Calculations on AlB$_{3}$BeO$_{7}$ [P$\bar{4}$3m, #215] with r2SCAN, quasi-harmonic to first order yield a mean linear thermal expansion coefficient at 300 K from r2SCAN of 3.6 ppm/K, a mean α$_{L}$ (r²SCAN, 300–1000 K) of 6.1 ppm/K, a r2SCAN Grüneisen parameter γ at 300 K of 0.88 and a r2SCAN thermal pressure coefficient at 300 K of 2.17 MPa/K.
With r2SCAN, we obtain for Zr2NTe2 [P-3m1] a magnetization M of 0.00 Bohr magnetons per atom.
Calculations on S$_{3}$ScSi [R$\bar{3}$, #148] with r2SCAN+rVV10 yield a formation energy per atom of -1.41 eV per atom.
Calculations on O$_{2}$S$_{2}$Sc$_{3}$ [P$\bar{6}$m2, #187] with isotropic Eliashberg theory in r2SCAN yield a r2SCAN superconducting transition temperature from isotropic Eliashberg theory including any spin-orbit correction of 0.0 K.
With HSE06+D3, we obtain for BeHN [P4/nmm, #129] (temperature: 300) a κ$_{L}$ along the highest-κ$_{L}$ direction (BTE, HSE06, 300 K) of 138.40 W/mK, an average lattice thermal conductivity without isotope scattering at 300 K from the Boltzmann transport equation using HSE06 of 96.11 W/mK, a HSE06-BTE ratio of four-phonon to total scattering for heat-conducting modes at T = 300 K of 14.5 %, a MFP below which phonons contribute 50% of κ$_{lat}$ at 300 K (HSE06, BTE) of 92.9 nm, a κ$_{ph}$(300 K) along a from HSE06 Boltzmann transport calculations of 138.40 W/mK and a b-axis lattice thermal conductivity at 300 K (HSE06, phonon BTE) of 138.40 W/mK.
With r2SCAN+U, we obtain for AlB$_{2}$MoO$_{6}$ [R$\bar{3}$, #148] a lowest optical phonon frequency ω$_{opt}$(Γ) of 272 cm⁻¹.
Calculations on monoclinic Cs-Al-Bi compound Cs3AlBi2 [C2/m, no. 12] with r2SCAN+rVV10 yield a modulus of rigidity (G) of 5 GPa and a Young's modulus of 14 GPa.
With r2SCAN, we obtain for the (31$\bar{1}$) facet of CNZr$_{2}$ [C2/m, #12] a workfunction of 2.65 eV.
With r2SCAN+rVV10, we obtain for Y3Au3BiSb3 [R3c] a formation energy per atom of -0.90 eV per atom.
With r2SCAN+rVV10, we obtain for Zr4Al5C7 [P63/mmc] a formation energy per atom of -0.62 eV per atom.
With an index that was given by hand, we obtain for ordered Ta$_{0.5}$Nb$_{0.5}$N [P$\bar{6}$m2, #187] (gap: HSE06) (remark: with an index that was given by hand) a mask ΔBF between two pitches of 5.1 nm, a film thickness required to reach an optical density of 3 at 193 nm of 36 nm, a contrast of the reticle's dense line/space pattern of 95.7 %, a film n at 193 nm of 2.89 and a k (film, λ = 193 nm) of 2.80.
With r2SCAN+rVV10, we obtain for InNbRu$_{2}$ [Fm$\bar{3}$m, #225] (temperature: 300) (remark: without scattering by electrons) a lattice contribution to the thermal conductivity at 300 K, maximized over direction (Boltzmann equation, r2SCAN functional) of 21.48 W/mK, a direction-averaged phonon thermal conductivity of the isotopically pure crystal at 300 K from the Boltzmann transport equation with r2SCAN of 24.37 W/mK, a phononic thermal conductivity κ$_{ph}$ parallel to the crystallographic a axis at 300 K from the BTE at the r2SCAN level of 21.48 W/mK, a lattice thermal conductivity along the b axis at 300 K (BTE, r2SCAN) of 21.48 W/mK and a r2SCAN BTE lattice thermal conductivity along c at 300 K of 21.48 W/mK.
With r2SCAN+U, we obtain for Ag$_{2}$O$_{3}$Ti [P6$_{3}$, #173] a compression modulus of 122 GPa.
Calculations on GaSbTe [R-3m] with r2SCAN+rVV10 yield a compression modulus of 24 GPa.
Calculations on Ge$_{2}$Sc [Cmcm, #63] with r2SCAN yield an atomic volume of 18.4 Å³ per atom.
With r2SCAN+rVV10, we obtain for SrTe$_{4}$Y$_{2}$ [P2/m, #10] a phononic thermal conductivity κ$_{ph}$ parallel to the crystallographic a axis at 300 K from the BTE at the r2SCAN level of 3.99 W/mK, a lattice thermal conductivity along the b axis at 300 K (BTE, r2SCAN) of 4.72 W/mK, a r2SCAN BTE lattice thermal conductivity along c at 300 K of 3.02 W/mK, a Λ at κ$_{cum}$/κ$_{L}$ = 0.5 (r2SCAN phonon BTE, 300 K) of 19.1 nm, a direction-averaged phonon thermal conductivity of the isotopically pure crystal at 300 K from the Boltzmann transport equation with r2SCAN of 3.87 W/mK and a four-phonon scattering rate of heat-carrying phonons normalized to their total rate at 300 K (Boltzmann equation, r2SCAN functional) of 7.1 %.
Calculations on Bi$_{2}$GeO$_{5}$ [Cmc2$_{1}$, #36] with r2SCAN yield a modulus of rigidity (G) of 45 GPa and a Young's modulus of 110 GPa.
With HSE06, we obtain for Ga$_{2}$GeN$_{4}$Zn [Pmn2$_{1}$, #31] (temperature: 300) a BTE-predicted c-direction phonon thermal conductivity κ$_{ph}$ at 300 K in HSE06 of 95.09 W/mK.
With HSE06, we obtain for Mn$_{2}$N$_{4}$WZn [I$\bar{4}$2m, #121] a theoretical band gap of 2.40 eV.
With r2SCAN+rVV10, we obtain for MgSb$_{3}$ [Im$\bar{3}$m, #229] an atomic volume of 27.6 Å³ per atom.
Calculations on Cs8Rb2Hf5O2F30 [P-1] with HSE06 yield a theoretical band gap of 5.79 eV.
Calculations on Fr$_{2}$GeO$_{3}$ [Cmce, #64] with PBEsol yield an atomic volume of 22.8 Å³ per atom.
With r2SCAN, we obtain for the (001) facet of monoclinic BaBiO$_{3}$ [C2/m, #12] a γ$_{surf}$ of 0.51 J/m^2.
With r2SCAN+rVV10, we obtain for Ga$_{2}$O$_{3}$Ta [P$\bar{3}$1m, #162] a plasma energy (minimum over polarisation directions) of 2.25 eV, a ratio of the second-largest to the largest principal plasma energy of 1, a total solar absorptance of a smooth, flat surface of 35 %, a T$_{vis}$ (daylight, 10 nm thick film) of 72 %, a Q$_{LSP}$ (−ε′/ε″) at 633 nm of 2.94 and a reflectance at 633 nm of 64 %.
With HSE06, we obtain for CaGeN2 [Pna21] a theoretical minimum direct band gap of 4.21 eV and a theoretical E$_{g}$^SOC of 4.21 eV.
With r2SCAN, we obtain for Ba2ErRuO6 [Fm-3m] an atomic volume of 14.4 Å³ per atom.
Calculations on Cu$_{2}$GeMgO$_{4}$ [P2/m, #10] (temperature: 300) with Boltzmann equation in r2SCAN yield a direction-averaged lattice contribution to the thermal conductivity at 300 K from Boltzmann transport theory at the r2SCAN level of 23.76 W/mK, a smallest principal value of the lattice thermal conductivity tensor at 300 K from the Boltzmann transport equation with r²SCAN of 13.75 W/mK, a ratio of largest to smallest principal lattice thermal conductivity at 300 K from the phonon Boltzmann equation at the r²SCAN level of 2.86, a mean ratio of phonon line width to phonon frequency at 300 K (DFT-BTE, r2SCAN) of 1.45 % and a proportion of κ$_{L}$ due to wave-like phonon tunnelling at 300 K (Boltzmann equation, r2SCAN) of 1.18 %.
With r2SCAN, we obtain for hexagonal scandium lead nitride Sc2PbN [P63/mmc, no. 194] a phonon-limited resistivity at 300 K along the most conductive direction (r2SCAN) of 13.77 μΩ-cm, a resistivity anisotropy ρ$_{max}$/ρ$_{min}$ (r2SCAN) of 4.96, a phonon contribution to the resistivity at 77 K (Ziman formula, r2SCAN meta-GGA) of 1.76 μΩ-cm, a r2SCAN phonon-limited TCR at 300 K of 0.415 % per K, a Drude relaxation time at 300 K (r2SCAN) of 17.0 fs and an intraband plasma energy at the r2SCAN level of 3.91 eV.
With PBEsol, we obtain for Ag$_{3}$CO$_{2}$Ti$_{2}$ [R$\bar{3}$m, #166] a formation energy per atom of -1.23 eV per atom.
With r2SCAN+rVV10, we obtain for Cs$_{4}$Hg$_{3}$Mg$_{3}$Te$_{8}$ [I222, #23] a formation energy per atom of -0.93 eV per atom.
With PBEsol, we obtain for CHf$_{2}$Tl MAX phase an electrical resistivity of a square nanowire 8 nm wide at 300 K (with SOC) of 19.5 μΩ-cm.
With r2SCAN, we obtain for Sc$_{4}$SeSi$_{3}$ [Cmcm, #63] a modulus of rigidity (G) of 68 GPa and a Young's modulus of 165 GPa.